Crystal & Space group & System & Functional & Remark & Result & observed \\
\hline
cubic perovskite BiKO3 & - & - & MACE-MPA-0 (machine-learned potential) & - & volume 16.0 Å³ per atom & - \\
PtSnSe4 & #10 & - & LDA & - & density of states within about 0.4 eV of the Fermi level 0.146 states/eV per atom & - \\
SiO2 & #198 & neutral Si-site vacancy (V_Si) (site 1 of 2), 24-atom simulation cell, Si-rich chemical potentials & PBE+D3(BJ) & doubtful: it includes the strain energy of another functional's geometry & defect formation energy 15.23 eV & - \\
Mo2Pt3Au3 & P4mm & Zn substituting for Au (next to 4 Au, 4 Mo and 4 Pt), 16.7% Zn & PBE & - & density of states within about 0.4 eV of the Fermi level 1.464 states/eV per atom & - \\
ZrHfO4 (010) surface & #11 & film 5.4 angstroms in thickness & HSE06 & doubtful: the cell's symmetry or starting geometry may have kept it from a lower structure & ionization potential 6.13 eV & - \\
Cd2Ca2SbAsI2 & #42 & - & PBE+D3(BJ) & - & energy of formation -0.74 eV per atom & - \\
SnBiSbTe4 & - & neutral Bi-on-Sb antisite in a sheet, 28-atom cell & LAK & - & theoretical widest gap near the Fermi level 0.876 eV; theoretical gap between filled and empty levels 0.876 eV & - \\
Si2GeN4 & #11 & - & PBE0@PBE & - & theoretical band gap 6.13 eV & - \\
GaAuSeTe (11-20) surface & #160 & film 8.6 angstroms in thickness & PBEsol & - & electron affinity 4.29 eV & - \\
hexagonal GaN (10-10) surface & - & film 5.6 angstroms in thickness & HSE06@PBE & - & theoretical smallest direct gap 3.076 eV & bulk GaN (hexagonal, P63mc): band gap = 3.45 eV \\
zircon-type CrCaO4 (110) surface & - & film 7.8 angstroms in thickness & PET-OMAD-S (machine-learned potential) & - & surface energy 0.46 J/m² & - \\
CsCl-type RhMn (110) surface & - & film 8.4 angstroms in thickness & LDA & - & density of states within about 0.2 eV of the Fermi level 1.153 states/eV per atom; spin polarisation near the Fermi level 27.33 %; largest spin moment on one atom 3.460 μB & - \\